Calculated properties

DFT (PBEsol) gives the band of the antisymmetric Mo-O stretch of O bonded to In and Mo (one mode per cell) at the reacting site after the step MoO2Cl2 → MoO2Cl* + Cl* on InAs(110) (bare) (computational cell 1.6 nm² in area) (remark: the product may have lower forms) a mean bond length ⟨r⟩ of the stretching bonds of 1.724 Å.
r²SCAN with a full core hole predicts that an O atom (neighbours Ga at 1.90 Å (which has 4 O), Zn at 1.93 Å (3 O), Zn at 2.14 Å (4 O), In at 2.19 Å (5 O)) in a-InGaZnO4 (quenched structure 1, no defects, broadening of 1 eV, energy axis shifted so the ZnO peak matches experiment) (remark: not checked against measurements; a learned potential made the glass) has an O K-edge XANES peak height (absolute cross section, peak 1 of 3) of 1.72 Mb, an O K-edge absorption cross section at the 2nd of 3 peaks of 0.50 Mb and an O K-edge XANES peak cross-section (peak 3 of 3) of 0.51 Mb.
DFT (r2SCAN) predicts that an In atom (bonded to 5 O and 2 H; to 6 O without the defect; 2.31 Å from the defect) at an O vacancy holding two H (charge 0; as two H on metals; the missing O was bonded to 2 In and 2 Ga; nearest metals Ga at 1.8 Å, In at 2.3 Å, Ga at 2.5 Å, In at 2.6 Å and Ga at 3.5 Å) in a-In-Ga-O (cation ratio In:Ga = 3:1) (remark: such values missed their lab check, which had only other elements; a learned potential made the glass) has a ¹¹⁵In C_Q of -224 MHz and an asymmetry parameter η of the electric field gradient tensor of 0.82.
RPBE//r²SCAN+rVV10 predicts that the removal of one surface atom as HfF4(g) on structurally rearranged fluorine-bearing amorphous HfO2 that has adsorbed 5.0 HF molecules per square nanometer (periodic surface cell, 1.20 nm² in area) (remark: not checked against measurements; a rebuilt layer, which a real surface needn't reach; an upper bound; one patch of a glass that a learned potential made) has a removal energy at the easiest site found, with any ligands taken from the surface of 1.15 eV.
DFT (PBEsol) predicts that Si diffusion along the Σ3(112)[1-10] symmetric tilt GB in fcc Al (remark: the same calculation in r2SCAN missed its lab check) has an excess energy of Si on a substitutional site over the most favorable Si configuration there of 0.00 eV, an energy of substitutional Si paired with an Al-site vacancy, relative to the lowest-energy Si state there of 0.49 eV and an excess energy of interstitial or interstitialcy Si over the most favorable Si state there of 0.37 eV.
r²SCAN+rVV10 gives an antipolar o-Hf0.5Zr0.5O2 (001) film (Pbca, freestanding, 6 cation layers thick) (indexed on a 10.0 × 5.2 × 5.1 Å cell, Hf and Zr in alternate planes, bare, doped with 2 N for O and 1 O vacancy per 53 Å² cell, dopants in the second cation layer) (remark: not checked against measurements; includes a lasting rearrangement of the host; includes a move of the O vacancy to the surface) a N solution energy E_sol (NH3 as source, H2O as by-product) of 2.793 eV per N and a dopant-induced shift in the vacuum-level step ΔE_vac (dopant side minus far side) of 0.58 eV.
ωB97M-V/C-PCM//B3LYP-D4 gives the Si–Cl bond-breaking reaction in water between H3PO4 and the Si(SiH3)3–Cl cluster model of halogen-etched Si (extra explicit waters: 3, etchant: 1 M, mechanism: associative) (remark: this method missed its lab check; no saddle was found, so a constrained structure stands in for it) a G_rel(TS2) at 25 °C (Si–Cl bond rupture, isolated reactants = 0) of 52.2 kJ/mol.
r²SCAN + one-dimensional multiphonon theory with HSE06 coupling gives F(i)-Li(Ga) in wurtzite GaN [No. 186] (total magnetization (μB): 1 for q = 0, 0 for q = -1) (remark: the same atoms are lower as another defect; such values missed their lab check badly, and real capture can be far faster) an electron capture cross section by direct multiphonon emission at 300 K for the defect in charge state 0 of 3.5e-21 cm².
rev-vdW-DF2 predicts that the reaction IrCp(CO)2* → Ir(CO)2* + (Cp)* on Ir(211) precovered with 1.6 (Cp) per nm² (1.82 nm² cell) (remark: this method missed its lab check on clean surfaces' barriers; no saddle, and the path may rise further) has an energy of the highest point on the proposed path relative to the adsorbed reactant of 0.14 eV and a top of the proposed energy profile, with the gas-phase reactant as the zero of energy of -4.46 eV.
LC-ωPBE-D3(BJ)/SMD//B3LYP-D4 gives aqueous-phase Si–N bond scission by F⁻/NH4⁺ in the SiN_x model cluster Si(NH2)(OH)2-NH2 (associative route in 1 M pre-associated etchant with 3 extra explicit solvent waters) (remark: this method missed its lab check) a Gibbs free energy of the reactant complex relative to the separated reactants at 25 °C of 24.0 kJ/mol, a Gibbs free energy of the first transition state (Si-F bond formation) relative to the separated reactants at 25 °C of 44.6 kJ/mol, a relative Gibbs energy of intermediate 1 (adduct, 25 °C, separated reactants = 0) of 33.0 kJ/mol, a Gibbs free energy of the second intermediate (adduct) relative to the separated reactants at 25 °C of -13.4 kJ/mol, a relative Gibbs energy of TS3 (Si-N scission, 25 °C, separated reactants = 0) of 12.6 kJ/mol and a relative free energy of the product complex (PC) at 25 °C, with the sum of the isolated reactants set to zero of -47.6 kJ/mol.
rev-vdW-DF2 predicts that the reaction Cu(hfac)2* → Cu(CF3C(O)CC(CF3)O)(hfac)* + H* on Al-terminated θ-CuAl2(001) precovered with 1.6 CH3CH(CH2)CH3 per nm² (1.83 nm² cell, hfac: hexafluoroacetylacetonate) (remark: this method missed its lab check on clean surfaces' barriers; the surface itself rearranges; an adsorbed state may be short-lived; it may split as it lands; the layer has a lower arrangement that the search missed; the layer rearranges into a lower form than its reference) has a reaction barrier measured from the adsorbed reactant of 2.28 eV.
DFT (r2SCAN) gives interstitial O near the SiO2/4H-SiC interfaces on both polar faces (0.7 Å into the amorphous SiO2 from interface 1, the Si face, (0001), of 4H-SiC against SiO2, bonded to 1 C + 1 Si at charge +2, bonded to 1 Si at charge -2) (remark: one site in one model; the same calculation in HSE06 missed its lab check) a U_eff = E(q+1) + E(q−1) − 2E(q) at q = +1 of -0.03 eV, a U_eff = E(q+1) + E(q−1) − 2E(q) at q = 0 of 3.03 eV and a U_eff = E(q+1) + E(q−1) − 2E(q) at q = -1 of -0.30 eV.
r²SCAN + one-dimensional multiphonon theory with HSE06 coupling predicts that a substitutional vanadium impurity at the Al site in wurtzite AlN [No. 186] (total magnetization (μB): 0 for q = +2, 1 for q = +1) (remark: other routes probably dominate; such values missed their lab check badly, and real capture can be far faster) has a direct MPE hole capture cross section at 300 K (initial charge +1) of 5e-23 cm².
harmonic transition-state theory on rev-vdW-DF2 gives H2* dissociation to 2 H* on Mo(321) pre-covered with 6.3 I atoms/nm² (slab area 1.11 × 10⁻¹⁴ cm² per cell) (remark: this method missed its lab check on clean surfaces' barriers; getting through the layer probably has a higher barrier; the saddle is mainly another motion than the bond's breaking) a log10 of the backward rate constant in site⁻¹ s⁻¹ at 300 °C and unit coverages of 2.6 and a decadic logarithm of the reactive sticking coefficient at 300 °C in the absence of blocking by the layer of -2.3.
HSE06 on r²SCAN geometries predicts that β-Ga2O3 (space group C2/m) doped with 3.2×10²¹ cm⁻³ Ta (8.33% substitution on the Ga sublattice) (ordered array of neutral impurities, 6 nearest-neighbor O, pure host's r2SCAN lattice, local symmetry C_s, spin-orbit coupling neglected) (remark: not checked against measurements; dopant states pin the Fermi level, so the carrier count is an estimate) has a change in energy on doping of the lowest component of the split majority-spin conduction band edge of -0.514 eV, a spectral weight of the lowest sublevel of the split conduction band edge (majority spin) of 28 %, a majority-spin energy shift due to doping of the second-lowest-lying level of the split conduction band bottom of 0.038 eV and a majority-spin weight of the second-lowest level split from the CBM of 68 %.
harmonic transition-state theory on rev-vdW-DF2 predicts that the reaction cyclo[C(CH3)(NCH3)N(CH3)SiH2]* → SiH2C(CH3)(NCH3)2* on Ni/Si-terminated NiSi(010) (axes b < a < c) (remark: this method missed its lab check on barriers; a bond is so stretched that an adsorbate may be little more than its pieces; the barrier may be far too high, as the path may not begin at the reactant's lowest pose; only an estimate, as no saddle converged) has a log₁₀ of the forward rate constant k_f (s⁻¹) at 200 °C of 9.5, a log₁₀ of the forward rate constant k_f (s⁻¹) at 300 °C of 10.1 and a log₁₀ of the forward rate constant k_f (s⁻¹) at 400 °C of 10.6.